DFT results

zinc-blende GaAs, Mn_Ga by r2SCAN with HSE06 band edges (remark: a further charge may be stable; this method missed its lab check) => highest stable charge q 0.00 e, minimum stable charge state -1 e
InGaZnO4 (amorphous, low density, 5.24 g/cm³), Zn atom (neighbours O at 1.90, 1.95, 2.03 and 2.30 Å; H at 1.76 Å; nearest metal Ga at 2.90 Å; 1.76 Å from the defect) at interstitial H (charge 0; as H on metal; nearest metals Zn at 1.8 Å, In at 2.7 Å, In at 3.0 Å, Zn at 3.4 Å and Zn at 3.5 Å) by r2SCAN meta-GGA (remark: a learned potential made the glass; this form is never the stable one in HSE06) => s-orbital spin population in the atom's PAW sphere -0.007 electrons, p-electron spin moment of the atom within its PAW sphere 0.030 electrons, d-orbital spin population in the atom's PAW sphere 0.070 electrons
otherwise H-covered Si(001)-2×1, reaction SnH4(g) → SnH3* + H* (dissociative adsorption) at the two atoms of one dimer (bare Si and bare Si), 2.36 nm² cell by HSE06-D3(BJ)//r2SCAN+rVV10 (remark: not checked against measurements) => adsorption energy before reaction (negative if bound) -0.68 eV, energy of reaction, from isolated reactants to product -2.82 eV
amorphous 10:1:1 indium-gallium-zinc oxide, O atom (bonded to 3 In; 2.92 Å from the defect) at an O vacancy (charge +2; the missing O was bonded to 4 In; nearest metals In at 2.1 Å, In at 2.4 Å, In at 2.6 Å, In at 2.6 Å and Zn at 3.4 Å) by r2SCAN meta-GGA (remark: not checked against measurements; a learned potential made the glass; without the cell's charged background, about 0.2 eV higher per unit of positive charge; with the core hole its sign may differ) => O 1s binding energy shift without final-state effects, relative to the O average in the defect-free film -0.33 eV, O 1s binding energy shift in the initial-state approximation, relative to the same atom without the defect 0.29 eV